Calculated properties

Q: What does DFT-r2SCAN give for SmLuS3 (Cmcm)?
A: The EFG tensor eigenvalue V_zz for Lu is -8.21 ×10²¹ V/m², the η_Q(Lu) is 0.32, the absolute value of eQV_zz/h at the lutetium nucleus is 693 MHz and the highest nuclear quadrupole resonance frequency of lutetium is 147 MHz.